Calculated properties

[r2SCAN ΔSCF on r2SCAN+rVV10 geometries] NH-terminated TiN(111) (1 ML of NH on the sites of the next N layer), F atom (in F4S, which has no bond to the surface; bonded to S; accepting an H bond from N; one of 2 alike) of reacted SF6 (split into F4S (with no bond to the surface) and 2 × F (on Ti)), areal coverage of 1.08 per square nanometer (remark: not checked against measurements; an idealized termination; other products may be lower): F 1s BE shift, initial-state part (adsorbate-free surface WF added, reference: F bonded to S in gas-phase SF6) = -3.90 eV
[rev-vdW-DF2] SiH4* + Cl* → SiH3* + HCl* over Ir(111) at an Cl precoverage of 7.8 per nm², in-plane cell area 1.03 nm² (remark: this method missed its lab check on clean surfaces' barriers; a bond is so stretched that an adsorbate may be little more than its pieces; the layer rearranges into a higher form than its reference, and a lower one may exist; an adsorbed state may be short-lived; the search may have missed a lower arrangement of the layer; only an estimate, as no saddle converged; the top lies below the separated reactants or products): reverse activation energy relative to the separately adsorbed products = 0.67 eV
[r2SCAN on HSE06 geometries] HfZrO4 (HZO) (Pc), substitutional silver impurity at the hafnium site (Ag_Hf), polar orthorhombic phase, Hf and Zr in alternate (001) planes, charge 0, spin 1/2, about C1 symmetry, nucleus: Ag with 5 O at 1.99 to 2.53 Å, part of the defect, 2.53 Å from the atom with the most spin (remark: transition-metal guests' couplings missed their lab check; the orbital term is left out, and may be large): ¹⁰⁷Ag isotropic hyperfine parameter A_iso = 11.9 MHz, (A_∥ − A_iso)/2 for ¹⁰⁷Ag = -4.53 MHz
[HSE06 on r2SCAN geometries] amorphous gallium-zinc oxide (5:1 Ga:Zn), Zn atom (bonded to 5 O at 1.95 to 2.11 Å), defect-free, melt-quenched sample 8 (remark: such values missed their lab check; a learned potential made the glass; the sign means little, as η is near 1): ⁶⁷Zn NMR quadrupolar coupling parameter C_Q = -12.7 MHz
[hybrid DFT (HSE06)] a-ZrO2/a-Al2O3 interface with a nearby oxygen vacancy, at a depth of 2.0 Å in amorphous ZrO2 from interface 1, 3-fold coordinated by Zr (remark: one site in one model): total spin magnetisation in charge state -1 = 1 Bohr magnetons, shortest Zr–Zr internuclear distance across the vacancy with defect charge q = -1 = 3.23 Å, largest atomic Hirshfeld spin population, on Zr, charge state -1 = 0.36 Bohr magnetons
[DD-PBE0 on HSE06 geometries] Si (silicon), interstitial nickel adjacent to substitutional gallium (Ni_i–Ga_Si), charge 0, spin 1/2, about Cs symmetry, nucleus: Ga with 4 Si at 2.36 to 2.55 Å and 1 Ni at 2.37 Å, part of the defect, 2.37 Å from the atom with the most spin (remark: the isotropic part lacks core polarization): Fermi contact term for ⁶⁹Ga = -4.67 MHz, ⁶⁹Ga anisotropic hyperfine parameter b (A∥ = a + 2b) = 33.1 MHz
[r2SCAN+rVV10 on r2SCAN geometries] pristine Ru(0001) after an uptake of 4.0 Cl atoms nm⁻², recoil ejection of RuCl from the surface, kick along the outward normal to the group fragment of 1 Ru and 1 Cl as a whole with ligands that it shared with its neighbours, which has 9 Ru-Ru and 2 Cl-Ru bonds to the surface and whose Ru lies 1.95 Å below the highest atom, 0.76 nm² cell at 0 K (remark: the same calculation in r2SCAN missed its lab check on differences between elements' cohesive energies): frozen-atom removal energy (to take neutral fragment of 1 Ru and 1 Cl far away with every atom frozen) = 9.34 eV
[G0W0@ωB97X-D3(BJ)//ωB97X-D3(BJ)] gaseous SiH2(NHMe2), name: (dimethylamine)dihydridosilicon: BE of occupied level 1 (levels counted from the highest, degeneracies grouped) = 7.4 eV, BE of occupied level 2 (levels counted from the highest, degeneracies grouped) = 10.7 eV, BE of occupied level 3 (levels counted from the highest, degeneracies grouped) = 11.8 eV, BE of occupied level 4 (levels counted from the highest, degeneracies grouped) = 14.4 eV, BE of occupied level 5 (levels counted from the highest, degeneracies grouped) = 15.1 eV, BE of occupied level 6 (levels counted from the highest, degeneracies grouped) = 15.2 eV
[LAK on r2SCAN geometries] a-In–Ga–Zn–O with cation ratio In:Ga:Zn = 3:1:1, Ga atom (bonded to 4 O; 3.67 Å from the defect) at interstitial H (charge -1; as H on metal; nearest metals Zn at 1.6 Å, In at 2.0 Å, In at 2.7 Å, Ga at 3.1 Å and In at 3.4 Å) (remark: such values missed their lab check; a learned potential made the glass; usually not the lowest form at this charge): C_Q(⁷¹Ga) = -11.6 MHz
[LC-ωPBE-D3(BJ)/SMD//B3LYP-D4] the aqueous cleavage of the Ge-O bond of GeH(SiH3)2-OH (a cluster model of SiGe) by HCl, 3 further explicit waters, etchant at 1 mol/L, its parts already together, associative path (remark: this method missed its lab check; the change with temperature is unreliable): log10(k_Eyring/s⁻¹) per bond at 80 °C with 1 mol/L pre-associated etchant = 9.2
[r2SCAN-D4/SMD//B3LYP-D4 with 12 explicit outer waters] aqueous ligand substitution [Ge(OH)5]⁻ + C6H5NO2 → [Ge(C6H4NO2)(OH)4]⁻ + H2O, ligand, in any protonation state: picolinate (remark: not checked against measurements, and ωB97M-V/SMD's mean absolute error on binding constants is 2.5 log units): decimal logarithm of the equilibrium constant K at 25 °C = 5.8
[LAK on r2SCAN geometries] amorphous indium-zinc oxide (1:2 In:Zn), O atom (bonded to 2 In and 2 Zn; 3.76 Å from the defect) at interstitial H (charge +1; as a hydroxyl; nearest metals Zn at 2.4 Å, Zn at 2.4 Å, Zn at 2.5 Å, Zn at 2.6 Å and In at 2.6 Å) (remark: such values missed their lab check; a learned potential made the glass): electric quadrupole coupling constant C_Q of the O-17 nucleus = 2.47 MHz